Calculated properties

Task: estimate the PBEsol result for the (11-20) surface of CuSiAsS (R3m) (7.5 Å film).
Answer: calculated band gap 0.42 eV